Q: What does r²SCAN give for Ca2PtGe3 (P6/mmm)?
A: The mean atoms-in-molecules (AIM) basin volume for Ca is 14.0 Å^3, the mean atoms-in-molecules (AIM) basin volume for Pt is 29.4 Å^3 and the mean atoms-in-molecules (AIM) basin volume for Ge is 24.5 Å^3.

Task: estimate the r²SCAN+rVV10 result for AgCuSb2Se4 (C2).
Answer: mean atoms-in-molecules (AIM) basin volume for Ag 22.1 Å^3, mean atoms-in-molecules (AIM) basin volume for Cu 15.0 Å^3, mean atoms-in-molecules (AIM) basin volume for Sb 23.9 Å^3 and mean atoms-in-molecules (AIM) basin volume for Se 27.8 Å^3

Q: What does r²SCAN give for Li2AuCd2 (C2/m)?
A: The mean atoms-in-molecules (AIM) basin volume for Li is 3.9 Å^3, the mean atoms-in-molecules (AIM) basin volume for Au is 30.5 Å^3 and the mean atoms-in-molecules (AIM) basin volume for Cd is 25.1 Å^3.

Q: What does r²SCAN+rVV10 give for SrAuScTe3 (Pnma)?
A: The mean atoms-in-molecules (AIM) basin volume for Sr is 19.8 Å^3, the mean atoms-in-molecules (AIM) basin volume for Au is 23.6 Å^3, the mean atoms-in-molecules (AIM) basin volume for Sc is 11.8 Å^3 and the mean atoms-in-molecules (AIM) basin volume for Te is 38.9 Å^3.